Calculated properties

## bare anatase TiO2(101), ordered monolayer of the alcohol C18H38O (R-OH → RO* + H*, R = octadecyl, H* on a surface anion), 5.17 molecules per nm², 2 per cell
optB88-vdW on rev-vdW-DF2 geometries results
remark: not checked against measurements; protons moved, so the layer isn't quite the equation's product
reaction energy per molecule (from the uncoated surface and the gas, negative if favourable): -3.14 eV

## bare Ir(111), ordered monolayer of the thiol C8H18S (R-SH → RS* + ½ H2, R = octyl), 5.24 molecules per nm², 1 per cell
rev-vdW-DF2 results
remark: not checked against measurements; a thicker slab probably binds a little more strongly
reaction energy per molecule (from the uncoated surface and the gas, negative if favourable): -2.19 eV
reaction energy per area (from the uncoated surface and the gas, negative if favourable): -11.5 eV/nm²

## α-quartz SiO2(0001) with 9.7 geminal silanols per nm², ordered monolayer of the aminosilane C16H37NSi (O-H* + R-SiMe2(NMe2) → O-SiMe2R* + HNMe2, R = dodecyl), 2.44 molecules per nm², 2 per cell
optB88-vdW on rev-vdW-DF2 geometries results
remark: not checked against measurements
reaction energy per molecule (from the uncoated surface and the gas, negative if favourable): -1.78 eV

## clean (0001) facet of α-phase Al2O3, ordered monolayer of the sulfonic acid C4H10O3S (R-SO3H → RSO3* + H*, R = butyl, H* on a surface anion), 5.11 molecules per nm², 1 per cell
optB88-vdW on rev-vdW-DF2 geometries results
remark: not checked against measurements
reaction energy per molecule (from the uncoated surface and the gas, negative if favourable): -2.97 eV

## clean Cu(100), ordered monolayer of the thiol C12H26S (R-SH → RS* + ½ H2, R = dodecyl), 3.94 molecules per nm², 1 per cell
BEEF-vdW on rev-vdW-DF2 geometries results
remark: not checked against measurements; without the metal adatoms that real thiolates bind
reaction energy per molecule (from the uncoated surface and the gas, negative if favourable): -1.80 eV

## unfunctionalized Cu2O(111), ordered monolayer of the carboxylic acid C13H23F3O2 (R-COOH → RCOO* + H*, R = 12,12,12-trifluorododecyl, H* on a surface anion), 2.15 molecules per nm², 2 per cell
r2SCAN+rVV10 on rev-vdW-DF2 geometries results
remark: not checked against measurements; a non-stoichiometric surface may be more stable; protons moved, so the layer isn't quite the equation's product; includes a rearrangement of the surface
reaction energy per molecule (from the uncoated surface and the gas, negative if favourable): -2.34 eV

## clean Ru(0001), ordered monolayer of the carboxylic acid C3H6O2 (R-COOH → RCOO* + ½ H2, R = ethyl), 5.29 molecules per nm², 1 per cell
optB88-vdW on rev-vdW-DF2 geometries results
remark: not checked against measurements
reaction energy per molecule (from the uncoated surface and the gas, negative if favourable): -1.64 eV

## Si(111):H (1 H per topmost Si), ordered monolayer of the alkene C8H8 (Si-H* + R-CH=CH2 → Si-CH2CH2R*, R = phenyl), 3.91 molecules per nm², 2 per cell
BEEF-vdW on rev-vdW-DF2 geometries results
remark: not checked against measurements
reaction energy per molecule (from the uncoated surface and the gas, negative if favourable): -1.43 eV

## bare monoclinic HfO2(001), ordered monolayer of the phosphonic acid C11H25O3P (R-PO(OH)2 → RPO3H* + H*, R = undecyl, H* on a surface anion), 3.79 molecules per nm², 1 per cell
optB88-vdW on rev-vdW-DF2 geometries results
remark: not checked against measurements; includes a rearrangement of the surface
reaction energy per molecule (from the uncoated surface and the gas, negative if favourable): -4.76 eV

## bare Mo(110), ordered monolayer of the phosphonic acid C8H19O3P (R-PO(OH)2 → RPO3* + H2, R = octyl), 4.77 molecules per nm², 1 per cell
r2SCAN+rVV10 on rev-vdW-DF2 geometries results
remark: not checked against measurements
reaction energy per molecule (from the uncoated surface and the gas, negative if favourable): -3.96 eV
work function of the uncoated surface: 4.76 eV

## clean Ag(111), ordered monolayer of the phosphonic acid C8H19O3P (R-PO(OH)2 → RPO3H* + ½ H2, R = octyl), 4.63 molecules per nm², 1 per cell
optB88-vdW on rev-vdW-DF2 geometries results
remark: not checked against measurements
reaction energy per molecule (from the uncoated surface and the gas, negative if favourable): -2.06 eV

## bare W(110), ordered monolayer of the thiol C11H24S (R-SH → RS* + ½ H2, R = undecyl), 4.72 molecules per nm², 1 per cell
optB88-vdW on rev-vdW-DF2 geometries results
remark: not checked against measurements
reaction energy per molecule (from the uncoated surface and the gas, negative if favourable): -3.50 eV